IrRu8 (C2/m, no. 12) by DFT (r2SCAN) → cell length a 8.898 Å, unit cell dimension b 8.054 Å, lattice parameter c 3.795 Å, ρ_calc 13.51 g/cm^3, ⟨d_NN⟩ 2.671 Å, average distance from Ir to its 12 nearest neighbors 2.692 Å
Mg3Y2 (P4/mmm, no. 123) by DFT-PBEsol → density of states N(E) averaged over approximately E_F ± 0.4 eV 0.842 states/eV per atom
AsP3, point defect Pb_As in a sheet, on 1 of 12 sublattice sites by DFT (LDA) → net spin magnetisation per cell 1 μ_B, largest atomic spin magnetic moment 0.192 μ_B
ErGa4V2 (I4/mmm, no. 139), (101) surface plane, film thickness 4.0 Å by DFT-PBEsol → density of states N(E) averaged over approximately E_F ± 0.2 eV 1.663 states/eV per atom, spin polarization P close to the Fermi level -48.12 %, largest atomic spin magnetic moment 2.555 μ_B
Si2Ta (P3_112, no. 151), point defect Ru_Si, on 1 of 18 sublattice sites by DFT (r2SCAN) → energy of substitution 1.6 eV
Hf2Se7Te3Zr3 (Cm, no. 8), nanosheet, 2 ML by DFT (LDA) → density of states N(E) averaged over approximately E_F ± 0.2 eV 0.191 states/eV per atom
Ti35Sn (P6/mmm) by DFT (r2SCAN) → cell length a 9.159 Å, lattice parameter c 8.456 Å
Al3Pt2 (P-3m1, no. 164), point defect As_Pt, on 1 of 18 sublattice sites by DFT-PBEsol → energy of substitution 3.3 eV
Ca2InPd4Sn, (10-10)-cut slab, ca. 8 Å thick, outermost calcium exchanged for europium by HSE12s → vacuum work function 3.2 eV
NSn3Zr5 (P6_3/mcm, no. 193) by DFT-PBEsol → density of states N(E) averaged over approximately E_F ± 0.4 eV 0.536 states/eV per atom
MoSi8Ta5 (Amm2, no. 38) by MACE-MPA-0 (machine-learned potential) → bulk modulus 202 GPa
MgPd4Sn2 (R-3m, no. 166) by r²SCAN+SOC → density of states N(E) averaged over approximately E_F ± 0.2 eV 0.445 states/eV per atom
Co4RhTa (F-43m, no. 216), point defect Hf_Ta, on 1 of 4 sublattice sites by DFT (r2SCAN) → density of states N(E) averaged over approximately E_F ± 0.4 eV 1.018 states/eV per atom, spin polarization P close to the Fermi level -58.34 %, net spin magnetisation per cell 28.55 μ_B, largest atomic spin magnetic moment 1.870 μ_B
ordered Hf2Ge0.5Si0.5 (P4/mcc, no. 124), (101) surface plane, film thickness 8.1 Å by hybrid DFT (HSE06) (remark: doubtful: it includes the strain energy of another functional's geometry) → γ_surf 2.3 J m⁻²
Cu2Ta (P6/mmm, no. 191), (11-20) surface plane, film thickness 8.4 Å by EAM (force field) → γ_surf 1.7 J m⁻²
Zr3TiN (R-3m), C substituting for N, 1 in 7 by hybrid DFT (HSE06) → energy of substitution 2.3 eV
CaCu6Pd6 (C2/m, no. 12), point defect Va_Pd^{0} (site 1 of 3), 26-atom cell, chemical potentials of the pure elements by r²SCAN+SOC (remark: doubtful: it includes the strain energy of another functional's geometry) → ΔE_f 1.4 eV
Mn2S4Ti (C2/m, no. 12) by DFT (LDA) → theoretical band gap 0.0 eV
Cu3Ge4La2Pd (P-4m2, no. 115), point defect Va_Ge^{0} (site 2 of 3), 30-atom cell, chemical potentials of the pure elements by DFT-PBEsol → ΔE_f 1.5 eV
AsNi5Zn2 (I4/mmm, no. 139), (100) surface plane, film thickness 7.2 Å by DFT-PBEsol → γ_surf 1.9 J m⁻²
Ir2SnU2 (P4/mbm, no. 127), (100) surface plane, film thickness 3.8 Å by DFT (LDA) → density of states N(E) averaged over approximately E_F ± 0.2 eV 2.279 states/eV per atom, spin polarization P close to the Fermi level 51.95 %, largest atomic spin magnetic moment 1.407 μ_B
Ca3Li4N6Si2 (C2/m, no. 12) by HISS → theoretical largest spacing between adjacent energy levels near the Fermi level 4.180 eV, theoretical E_LUMO − E_HOMO 4.180 eV
CrMnRh6 (P-6m2, no. 187), point defect Va_Rh^{0} (site 2 of 2), 24-atom cell, chemical potentials of the pure elements by DFT (r2SCAN) → ΔE_f 1.7 eV
O2ScSn (R-3m, no. 166), (11-20) surface plane, film thickness 9.6 Å by DFT (r2SCAN) → γ_surf 1.1 J m⁻²